First-principles data

r²SCAN+rVV10 gives orthorhombic perovskite cadmium metastannate a volume of 12 Å³/atom.